r²SCAN predicts that a substitutional Ag impurity at the Si site (Ag_Si) in hexagonal pentatitanium trisilicide (P6_3/mcm, no. 193) (element-rich limits at μ_i = μ_i(pure element) or where a vacancy formation energy reaches zero, other compounds neglected) (remark: not checked against measurements) has a defect formation energy of dissolved Ag, Ti-rich chemical potentials, bulk Ag reference of 0.84 eV and a defect formation energy of dissolved Ag, Si-rich chemical potentials, bulk Ag reference of 3.01 eV.